Computed values

Compound  System  Theory  Remark  Result
gas-phase conversion of Ta(NH2)Br4 to Ta(NH2)2Br3 via protonolysis by NH3 with release of HBr  -  r2SCAN-D4//ωB97X-D3(BJ)  the same calculation in ωB97M-V missed its lab check on activation energies  enthalpy of the singlet transition state for step 2 of 2 relative to the separated reactants at 298 K 14.0 kJ mol⁻¹
gas-phase reaction Ru(C2H5)Cp(CO)2 + C6H5OH → Ru(OC6H5)Cp(CO)2 + C2H6  second reactant: a molecular model of a phenolic hydroxyl; surface modeled: an oxidised carbon mask, or a resist  PBE0-D3(BJ)//ωB97X-D3(BJ)  not checked against measurements  enthalpy of the singlet transition state for step 2 of 2 relative to the separated reactants at 298 K 86.0 kJ mol⁻¹
gas-phase ligand exchange Rh(EtCp)(cod) + Al(CH3)3 → Rh(CH3)(cod) + Al(EtCp)(CH3)2  cod: 1,5-cyclooctadiene  PW6B95-D3(BJ)//ωB97X-D3(BJ)  not checked against measurements  enthalpy of the singlet transition state for step 1 of 2 relative to the separated reactants at 298 K 60.8 kJ mol⁻¹
gas-phase ligand exchange Ru(acac)3 + BH3 → RuH(acac)2 + BH2OC(CH3)(CHC(CH3)(O))  acac: acetylacetonate  PW6B95-D3(BJ)//ωB97X-D3(BJ)  not checked against measurements  doublet-path TS enthalpy at 298 K, elementary step 2 of 2, from separated reactants -33.3 kJ mol⁻¹
formation of Mo(CH2CHCHCH2)2(SiH2Cl)Cl from Mo(CH2CHCHCH2)2 and SiH2Cl2 by gas-phase oxidative addition  -  r2SCAN-D4//ωB97X-D3(BJ)  the same calculation in ωB97M-V missed its lab check on activation energies  enthalpy of the singlet transition state for step 2 of 2 relative to the separated reactants at 298 K -109.9 kJ mol⁻¹
formation of Mo(NH2)2I4 from MoI4 and N2H4 by gas-phase oxidative addition  -  PW6B95-D3(BJ)//ωB97X-D3(BJ)  the same calculation in ωB97M-V missed its lab check on activation energies; a lower saddle may exist  TS enthalpy at 298 K vs. separated reactants (triplet path, step 1 of 2) -59.8 kJ mol⁻¹
gas-phase oxidative addition Ru(Me-amd)2(CO) + HI → RuH(Me-amd)2I(CO)  Me-amd: N,N'-dimethylacetamidinate  r2SCAN-D4//ωB97X-D3(BJ)  the same calculation in ωB97M-V missed its lab check on activation energies  enthalpy of the singlet transition state for step 2 of 2 relative to the separated reactants at 298 K -75.8 kJ mol⁻¹